Calculated properties

Compound, Space group, System, Theory, Remark, Result
intermetallic MnNiGa2, P4/mmm, -, DFT (PBEsol), -, bulk modulus 164 GPa
sodium titanium nitride (Na2TiN2), P-3m1, -, r2SCAN meta-GGA, -, atomic volume 15.0 Å³ per atom
intermetallic FeNiSn, F-43m, -, DFT-LDA, -, D(E) averaged from about 0.2 eV below to about 0.2 eV above EF 1.777 states/eV per atom; mean carrier speed at the Fermi energy 1.719 10⁵ m/s; degree of spin polarisation around EF -75.79 %; largest atomic spin magnetic moment 2.754 Bohr magnetons
intermetallic NbMo8, I4/mmm, -, r2SCAN meta-GGA, -, crystallographic density Dx 9.977 g/cc; mean NN distance 2.719 angstrom; lattice parameter a 9.510 angstrom; lattice constant c 3.167 angstrom; mean distance between the molybdenum site and the 8 closest atoms 2.741 angstrom
intermetallic Ti8Ru3Pd, P4/mmm, -, r2SCAN meta-GGA, -, atomic volume 15.3 Å³ per atom
intermetallic RuCu4Ni4, I4/mmm, -, r2SCAN+rVV10, doubtful: it includes the strain energy of another functional's geometry, formation energy per atom 0.14 eV atom⁻¹
Ir5Al7, P3m1, -, r2SCAN meta-GGA, -, D(E) averaged from about 0.4 eV below to about 0.4 eV above EF 0.470 states/eV per atom
urea (CH4N2O), P-421m, at 1 GPa, r2SCAN+D3(BJ), -, electron band mass 0.76 m_e